Computed values

Q: What does DD-r2SCAN give for the (H$_{i}$–N$_{O}$) defect complex in bixbyite In$_2$O$_3$ (Ia-3, #206) (total magnetic moment 0 μB for q = +2 and 1 μB for q = +1, metastable configuration at q = +2) (remark: one charge is never the lowest (negative U); a lower electronic state was found; from an extrapolated curve; such values missed their lab check)?
A: The structural relaxation energy of the q = +1 state from the atomic positions of the q = +2 state is 3.90 eV.

Q: What does DFT-r2SCAN give for the (H$_{i}$–Mg$_{Al}$) defect complex in AlN (total magnetic moment 0 μB for q = 0 and 1 μB for q = -1, metastable configuration at q = -1) (remark: one charge is never the lowest (negative U); such values missed their lab check)?
A: The structural relaxation energy of the q = 0 state from the atomic positions of the q = -1 state is 3.54 eV.

Q: What does HISS give for Ge on Al's site next to a vacancy of O in α-Al2O3 (R-3c) (net spin 0 μB at charge -1 and 1 μB at charge -2) (remark: such values missed their lab check)?
A: The structural relaxation energy of the q = -1 state from the atomic positions of the q = -2 state is 1.49 eV and the structural relaxation energy of the q = -2 state from the atomic positions of the q = -1 state is 2.42 eV.

Task: estimate the DFT-HSE06 result for the (P$_{Si}$–P$_{Si}$) defect complex in low quartz (SiO$_2$) (μ$_{tot}$(q = +2) = 0 μB, μ$_{tot}$(q = +1) = 1 μB) (remark: one charge is never the lowest (negative U); the pair isn't bound at some charges; from an extrapolated curve; such values missed their lab check).
Answer: structural relaxation energy of the q = +1 state from the atomic positions of the q = +2 state 3.49 eV

Task: estimate the DFT-r2SCAN result for the (Mg$_{Ga}$–Cd$_{Ga}$) defect complex in GaN (μ$_{tot}$(q = -1) = 1 μB, μ$_{tot}$(q = -2) = 0 μB) (remark: the pair isn't bound at some charges; such values missed their lab check).
Answer: structural relaxation energy of the q = -1 state from the atomic positions of the q = -2 state 0.27 eV, Huang–Rhys factor in charge state -1, starting from the geometry of charge state -2 5.9, effective mode energy in charge state -1, one-dimensional -1/-2 configuration coordinate 30 meV, structural relaxation energy of the q = -2 state from the atomic positions of the q = -1 state 0.35 eV, Huang–Rhys factor in charge state -2, starting from the geometry of charge state -1 7.3 and effective mode energy in charge state -2, one-dimensional -1/-2 configuration coordinate 36 meV

Task: estimate the DFT-r2SCAN result for the (Sb$_{Si}$–As$_{Si}$) defect complex in Si (μ$_{tot}$(q = +1) = 1 μB, μ$_{tot}$(q = 0) = 0 μB) (remark: it has rearranged away from the named sites; the pair isn't bound at some charges; from an extrapolated curve; such values missed their lab check).
Answer: structural relaxation energy of the q = 0 state from the atomic positions of the q = +1 state 0.17 eV

Task: estimate the DD-r2SCAN result for an Al$_{Ti}$ center in anatase TiO$_2$ (μ$_{tot}$(q = +1) = 2 μB, μ$_{tot}$(q = 0) = 1 μB) (remark: the same atoms are lower as another defect; from an extrapolated curve; such values missed their lab check).
Answer: structural relaxation energy of the q = +1 state from the atomic positions of the q = 0 state 1.09 eV and Huang–Rhys factor in charge state +1, starting from the geometry of charge state 0 25

Task: estimate the DFT-HSE06 result for Mo on Ge's site in rutile GeO2 (P42/mnm) (net spin 2 μB at charge 0 and 3 μB at charge -1) (remark: such values missed their lab check).
Answer: structural relaxation energy of the q = 0 state from the atomic positions of the q = -1 state 0.87 eV, Huang–Rhys factor in charge state 0, starting from the geometry of charge state -1 10, effective mode energy in charge state 0, one-dimensional 0/-1 configuration coordinate 80 meV, structural relaxation energy of the q = -1 state from the atomic positions of the q = 0 state 0.87 eV, Huang–Rhys factor in charge state -1, starting from the geometry of charge state 0 10 and effective mode energy in charge state -1, one-dimensional 0/-1 configuration coordinate 79 meV

Q: What does DD-r2SCAN give for Li on C's site in C (Fd-3m) (net spin 2 μB at charge +1 and 3 μB at charge 0) (remark: the spin is unsure; such values missed their lab check)?
A: The structural relaxation energy of the q = +1 state from the atomic positions of the q = 0 state is 0.16 eV, the Huang–Rhys factor in charge state +1, starting from the geometry of charge state 0 is 4.8, the effective mode energy in charge state +1, one-dimensional +1/0 configuration coordinate is 35 meV, the structural relaxation energy of the q = 0 state from the atomic positions of the q = +1 state is 0.33 eV, the Huang–Rhys factor in charge state 0, starting from the geometry of charge state +1 is 4.7 and the effective mode energy in charge state 0, one-dimensional +1/0 configuration coordinate is 70 meV.

Q: What does HISS give for a Sb$_{Ga}$ center in GaP (μ$_{tot}$(q = +1) = 1 μB, μ$_{tot}$(q = 0) = 0 μB) (remark: such values missed their lab check)?
A: The structural relaxation energy of the q = +1 state from the atomic positions of the q = 0 state is 0.31 eV, the Huang–Rhys factor in charge state +1, starting from the geometry of charge state 0 is 29, the effective mode energy in charge state +1, one-dimensional +1/0 configuration coordinate is 10 meV, the structural relaxation energy of the q = 0 state from the atomic positions of the q = +1 state is 0.25 eV, the Huang–Rhys factor in charge state 0, starting from the geometry of charge state +1 is 18 and the effective mode energy in charge state 0, one-dimensional +1/0 configuration coordinate is 13 meV.

Q: What does HISS give for a Co$_{Hf}$ center in zircon-type HfSiO$_4$ (μ$_{tot}$(q = -1) = 4 μB, μ$_{tot}$(q = -2) = 3 μB) (remark: such values missed their lab check)?
A: The structural relaxation energy of the q = -1 state from the atomic positions of the q = -2 state is 1.09 eV, the Huang–Rhys factor in charge state -1, starting from the geometry of charge state -2 is 24, the effective mode energy in charge state -1, one-dimensional -1/-2 configuration coordinate is 38 meV, the structural relaxation energy of the q = -2 state from the atomic positions of the q = -1 state is 1.10 eV, the Huang–Rhys factor in charge state -2, starting from the geometry of charge state -1 is 27 and the effective mode energy in charge state -2, one-dimensional -1/-2 configuration coordinate is 33 meV.

Task: estimate the DFT-HSE06 result for N on B's site in h-BN (P63/mmc) (net spin 0 μB at charge 0 and 1 μB at charge -1) (remark: a lower electronic state was found; the same atoms are lower as another defect; such values missed their lab check).
Answer: structural relaxation energy of the q = 0 state from the atomic positions of the q = -1 state 2.35 eV

Task: estimate the HISS result for the (C$_{i}$–S$_{C}$) defect complex in 4H-SiC (at a hexagonal (h) C lattice site, total spin moment 0 μB in the +2 charge state and 1 μB in the +1 charge state) (remark: it has rearranged away from the named sites; the pair isn't bound at some charges; such values missed their lab check).
Answer: structural relaxation energy of the q = +2 state from the atomic positions of the q = +1 state 1.04 eV, Huang–Rhys factor in charge state +2, starting from the geometry of charge state +1 22, effective mode energy in charge state +2, one-dimensional +2/+1 configuration coordinate 45 meV, structural relaxation energy of the q = +1 state from the atomic positions of the q = +2 state 0.59 eV, Huang–Rhys factor in charge state +1, starting from the geometry of charge state +2 9.2 and effective mode energy in charge state +1, one-dimensional +2/+1 configuration coordinate 59 meV

Task: estimate the DFT-r2SCAN result for the (H$_{i}$–Ta$_{Hf}$) defect complex in ordered Hf$_{0.5}$Zr$_{0.5}$O$_2$ (Pc, #7) (μ$_{tot}$(q = +2) = 0 μB, μ$_{tot}$(q = +1) = 1 μB) (remark: one charge is never the lowest (negative U); the pair isn't bound at some charges; such values missed their lab check).
Answer: structural relaxation energy of the q = +2 state from the atomic positions of the q = +1 state 0.82 eV, Huang–Rhys factor in charge state +2, starting from the geometry of charge state +1 15, effective mode energy in charge state +2, one-dimensional +2/+1 configuration coordinate 45 meV and effective mode energy in charge state +1, one-dimensional +2/+1 configuration coordinate 41 meV

Q: What does DD-r2SCAN give for a Bi$_{Ga}$ center in β-Ga$_2$O$_3$ (Ga site surrounded by 6 O atoms averaging 2.00 Å away, m$_{tot}$(q = +1) = 1 μB, m$_{tot}$(q = 0) = 0 μB) (remark: such values missed their lab check)?
A: The structural relaxation energy of the q = +1 state from the atomic positions of the q = 0 state is 1.01 eV, the Huang–Rhys factor in charge state +1, starting from the geometry of charge state 0 is 20, the effective mode energy in charge state +1, one-dimensional +1/0 configuration coordinate is 43 meV, the structural relaxation energy of the q = 0 state from the atomic positions of the q = +1 state is 1.09 eV, the Huang–Rhys factor in charge state 0, starting from the geometry of charge state +1 is 22 and the effective mode energy in charge state 0, one-dimensional +1/0 configuration coordinate is 42 meV.

Task: estimate the r2SCAN with HSE06 band edges result for a Pt$_{Ge}$ center in Ge (remark: an unsure finite-size correction; unreliable, as a larger cell changes the relaxation energy greatly; this method missed its lab check on levels).
Answer: E$_{rel}$ (h⁺ capture at q = -1) 0.13 eV

Task: estimate the DD-r2SCAN result for N on O's site in rutile SnO2 (P42/mnm) (net spin 1 μB at charge +4 and 2 μB at charge +3, in a metastable form at charge +3) (remark: it has rearranged away from the named sites; the same atoms are lower as another defect; one charge is never the lowest (negative U); such values missed their lab check).
Answer: structural relaxation energy of the q = +4 state from the atomic positions of the q = +3 state 1.09 eV, Huang–Rhys factor in charge state +4, starting from the geometry of charge state +3 36, effective mode energy in charge state +4, one-dimensional +4/+3 configuration coordinate 25 meV, effective mode energy in charge state +3, one-dimensional +4/+3 configuration coordinate 22 meV and full width at half maximum of the emission band at 0 K for hole capture at charge +3 0.51 eV

Task: estimate the DFT-r2SCAN result for the (V$_{As}$–Se$_{As}$) defect complex in GaAs (μ$_{tot}$(q = 0) = 0 μB, μ$_{tot}$(q = -1) = 1 μB) (remark: one charge is never the lowest (negative U); the same atoms are lower as another defect; it has rearranged away from the named sites; such values missed their lab check).
Answer: structural relaxation energy of the q = -1 state from the atomic positions of the q = 0 state 0.82 eV

Task: estimate the DFT-HSE06 result for a Zr$_{i}$ center in baddeleyite (ZrO$_2$) (μ$_{tot}$(q = +2) = 0 μB, μ$_{tot}$(q = +1) = 1 μB) (remark: a lower electronic state was found; such values missed their lab check).
Answer: structural relaxation energy of the q = +2 state from the atomic positions of the q = +1 state 0.73 eV, Huang–Rhys factor in charge state +2, starting from the geometry of charge state +1 17, effective mode energy in charge state +2, one-dimensional +2/+1 configuration coordinate 34 meV, structural relaxation energy of the q = +1 state from the atomic positions of the q = +2 state 0.70 eV, Huang–Rhys factor in charge state +1, starting from the geometry of charge state +2 16 and effective mode energy in charge state +1, one-dimensional +2/+1 configuration coordinate 34 meV

Task: estimate the DFT-r2SCAN result for a V$_{La}$ center in rhombohedral LaAlO$_3$ (R-3c, #167) (μ$_{tot}$(q = -2) = 1 μB, μ$_{tot}$(q = -3) = 0 μB) (remark: depends on the cell's size; such values missed their lab check).
Answer: structural relaxation energy of the q = -2 state from the atomic positions of the q = -3 state 0.34 eV, Huang–Rhys factor in charge state -2, starting from the geometry of charge state -3 4.8, effective mode energy in charge state -2, one-dimensional -2/-3 configuration coordinate 24 meV, structural relaxation energy of the q = -3 state from the atomic positions of the q = -2 state 0.35 eV, Huang–Rhys factor in charge state -3, starting from the geometry of charge state -2 4.9 and effective mode energy in charge state -3, one-dimensional -2/-3 configuration coordinate 30 meV

Task: estimate the DFT-HSE06 result for the (N$_{O}$–Li$_{Zn}$) defect complex in InGaZnO$_4$ (P2/m, #10) (ordered cations, at the O site with nearest neighbours 2 Ga + 2 Zn (d$_{avg}$ = 2.03 Å), spin moment 1 μB in the +1 charge state and 0 μB in the 0 charge state) (remark: one charge is never the lowest (negative U); such values missed their lab check).
Answer: structural relaxation energy of the q = +1 state from the atomic positions of the q = 0 state 1.33 eV, Huang–Rhys factor in charge state +1, starting from the geometry of charge state 0 37, effective mode energy in charge state +1, one-dimensional +1/0 configuration coordinate 32 meV, structural relaxation energy of the q = 0 state from the atomic positions of the q = +1 state 1.49 eV, Huang–Rhys factor in charge state 0, starting from the geometry of charge state +1 41 and effective mode energy in charge state 0, one-dimensional +1/0 configuration coordinate 33 meV

Task: estimate the DD-r2SCAN result for the (O$_{i}$–Hf$_{Si}$) defect complex in β-Si$_3$N$_4$ (μ$_{tot}$(q = 0) = 0 μB, μ$_{tot}$(q = -1) = 1 μB) (remark: a lower electronic state was found; one charge is never the lowest (negative U); such values missed their lab check).
Answer: structural relaxation energy of the q = 0 state from the atomic positions of the q = -1 state 2.85 eV and structural relaxation energy of the q = -1 state from the atomic positions of the q = 0 state 3.10 eV

Task: estimate the HISS result for the (H$_{i}$–Si$_{Hf}$) defect complex in monoclinic HfO$_2$ (μ$_{tot}$(q = +1) = 0 μB, μ$_{tot}$(q = 0) = 1 μB) (remark: one charge is never the lowest (negative U); from an extrapolated curve; such values missed their lab check).
Answer: structural relaxation energy of the q = 0 state from the atomic positions of the q = +1 state 2.71 eV

Q: What does DFT-HSE06 give for a N$_{O}$ center in MgO (μ$_{tot}$(q = +4) = 1 μB, μ$_{tot}$(q = +3) = 0 μB) (remark: it has rearranged away from the named sites; an unsure charge correction; such values missed their lab check)?
A: The structural relaxation energy of the q = +4 state from the atomic positions of the q = +3 state is 1.56 eV, the Huang–Rhys factor in charge state +4, starting from the geometry of charge state +3 is 21, the effective mode energy in charge state +4, one-dimensional +4/+3 configuration coordinate is 70 meV, the structural relaxation energy of the q = +3 state from the atomic positions of the q = +4 state is 1.67 eV, the Huang–Rhys factor in charge state +3, starting from the geometry of charge state +4 is 24 and the effective mode energy in charge state +3, one-dimensional +4/+3 configuration coordinate is 64 meV.